Simulation summary

With r2SCAN+rVV10, we obtain for Zr₄PTe₅ (C2/m, No. 12) an electrons per atom (filled shells, Zr 4d) of 3.0, a band centre from the Fermi level (filled shells, Zr 4d) of -2.72 eV, an electrons per atom (filled shells, P 3p) of 3.7, a band centre from the Fermi level (filled shells, P 3p) of -4.20 eV, an electrons per atom (filled shells, Te 5s) of 1.8 and a band centre from the Fermi level (filled shells, Te 5s) of -11.18 eV.
With r2SCAN, we obtain for La₃O₃Se (R-3, No. 148) an electrons per atom (filled shells, La 5d) of 1.3, a band centre from the valence band top (filled shells, La 5d) of -4.70 eV, an electrons per atom (filled shells, La 4f) of 0.2, a band centre from the valence band top (filled shells, La 4f) of -4.26 eV, an electrons per atom (filled shells, O 2p) of 4.7 and a band centre from the valence band top (filled shells, O 2p) of -5.01 eV.
Calculations on PbSb2O6-type SrSb₂O₆ (P-31m, No. 162) with r2SCAN yield an electrons per atom (filled shells, Sb 5s) of 0.7, a band centre from the valence band top (filled shells, Sb 5s) of -7.26 eV, an electrons per atom (filled shells, Sb 5p) of 1.1, a band centre from the valence band top (filled shells, Sb 5p) of -3.85 eV, an electrons per atom (filled shells, O 2p) of 5.1 and a band centre from the valence band top (filled shells, O 2p) of -1.72 eV.
With r2SCAN, we obtain for YV₆Ge₆ (Immm, No. 71) an electrons per atom (filled shells, Ge 4p) of 2.9 and a band centre from the Fermi level (filled shells, Ge 4p) of -3.01 eV.
With r2SCAN+rVV10, we obtain for B6H10 (Cmc21) an electrons per atom (filled shells, B 2p) of 2.4, a band centre from the valence band top (filled shells, B 2p) of -3.85 eV, an electrons per atom (filled shells, H 1s) of 0.8 and a band centre from the valence band top (filled shells, H 1s) of -4.18 eV.
With r2SCAN+rVV10, we obtain for K2PbSnTe4 (I-42m) an electrons per atom (filled shells, K 3p) of 6.0, a band centre from the valence band top (filled shells, K 3p) of -14.26 eV, an electrons per atom (filled shells, Pb 6s) of 2.0, a band centre from the valence band top (filled shells, Pb 6s) of -7.85 eV, an electrons per atom (filled shells, Pb 6p) of 1.8 and an electrons per atom (filled shells, Sn 5s) of 1.4.
Calculations on Sc₄SbTe₂Se (P2/m, No. 10) with r2SCAN yield an electrons per atom (filled shells, Te 5s) of 1.7, a band centre from the Fermi level (filled shells, Te 5s) of -12.59 eV, an electrons per atom (filled shells, Te 5p) of 4.7, a band centre from the Fermi level (filled shells, Te 5p) of -4.19 eV, an electrons per atom (filled shells, Se 4p) of 4.7 and a band centre from the Fermi level (filled shells, Se 4p) of -5.31 eV.
With r2SCAN, we obtain for Mg₄HfPt₁₅ (P4/mmm, No. 123) an electrons per atom (filled shells, Hf 5d) of 3.0, a band centre from the Fermi level (filled shells, Hf 5d) of -3.80 eV, an electrons per atom (filled shells, Pt 5d) of 9.0 and a band centre from the Fermi level (filled shells, Pt 5d) of -3.36 eV.
Calculations on Ba₃AsP₂ (P-62m, No. 189) with r2SCAN+rVV10 yield an electrons per atom (filled shells, P 3p) of 4.5 and a band centre from the valence band top (filled shells, P 3p) of -1.69 eV.
With r2SCAN, we obtain for Sc₅Bi₂As (Pnma, No. 62) an electrons per atom (filled shells, As 4s) of 1.6, a band centre from the Fermi level (filled shells, As 4s) of -11.53 eV, an electrons per atom (filled shells, As 4p) of 4.1 and a band centre from the Fermi level (filled shells, As 4p) of -3.59 eV.
Calculations on YbSnI4 (P2/m) with r2SCAN+rVV10 yield an electrons per atom (filled shells, I 5p) of 5.2 and a band centre from the valence band top (filled shells, I 5p) of -4.26 eV.
With r2SCAN+rVV10, we obtain for C₂₁H₁₂F₃NO₃ (P-1, No. 2) an electrons per atom (filled shells, C 2p) of 2.6, a band centre from the valence band top (filled shells, C 2p) of -5.58 eV, an electrons per atom (filled shells, H 1s) of 0.7, a band centre from the valence band top (filled shells, H 1s) of -6.49 eV, an electrons per atom (filled shells, O 2p) of 4.3 and a band centre from the valence band top (filled shells, O 2p) of -4.90 eV.